Cr5CsSe8 (C2/m, monoclinic) | r2SCAN fit to orders, Monte Carlo | Curie temperature from exchange parameters fitted to energies of magnetic configurations 164 K
potassium chromium trifluoride (P3_121, trigonal), transition: Curie | r2SCAN+U fit to orders, Monte Carlo | Curie temperature from exchange parameters fitted to energies of magnetic configurations 82 K
K3Cr4F12 (R-3), transition: Curie | r2SCAN+U fit to orders, Monte Carlo | Curie temperature from exchange parameters fitted to energies of magnetic configurations 171 K
V2O3F (Pc, monoclinic) | r2SCAN+U fit to orders, Monte Carlo | Curie temperature from exchange parameters fitted to energies of magnetic configurations 181 K
CrRb2Br2Cl2 (Cmce, orthorhombic) | r2SCAN+rVV10 fit to orders, Monte Carlo | Curie temperature from exchange parameters fitted to energies of magnetic configurations 201 K
VOBr2 (Imm2) | r2SCAN+U+rVV10 fit to orders, Monte Carlo | Curie temperature from exchange parameters fitted to energies of magnetic configurations 17 K
MnCoF6 (P-1, triclinic), transition: Curie | r2SCAN+U fit to orders, Monte Carlo | Curie temperature from exchange parameters fitted to energies of magnetic configurations 161 K
MnNiYLaO6 (P-1, triclinic), transition: Curie | r2SCAN fit to orders, Monte Carlo | Curie temperature from exchange parameters fitted to energies of magnetic configurations 160 K
vanadium ferrite (Imma, orthorhombic), transition: Curie | r2SCAN+U fit to orders, Monte Carlo | Curie temperature from exchange parameters fitted to energies of magnetic configurations 379 K [expt.: Fe2VO4 (spinel, Fd-3m): Curie temperature 440 K]
MnCoMgF6 (Cmmm, orthorhombic), transition: Curie | r2SCAN+U fit to orders, Monte Carlo | Curie temperature from exchange parameters fitted to energies of magnetic configurations 37 K
TaScMn2O6 (R3, rhombohedral), transition: Curie | r2SCAN fit to orders, Monte Carlo | Curie temperature from exchange parameters fitted to energies of magnetic configurations 87 K
VTiF6 (P312, trigonal), transition: Curie | r2SCAN+U fit to orders, Monte Carlo | Curie temperature from exchange parameters fitted to energies of magnetic configurations 95 K
VMn2LiO6 (R3, rhombohedral), transition: Curie | r2SCAN+rVV10 fit to orders, Monte Carlo | Curie temperature from exchange parameters fitted to energies of magnetic configurations 235 K
MoCrO4 (Cmmm, orthorhombic) | r2SCAN+U fit to orders, Monte Carlo | Curie temperature from exchange parameters fitted to energies of magnetic configurations 209 K
CrK2Br4 (Cmce, orthorhombic) | r2SCAN+rVV10 fit to orders, Monte Carlo | Curie temperature from exchange parameters fitted to energies of magnetic configurations 287 K
Fe2Ni3GeO8 (R-3m, rhombohedral), transition: Curie | r2SCAN fit to orders, Monte Carlo | Curie temperature from exchange parameters fitted to energies of magnetic configurations 482 K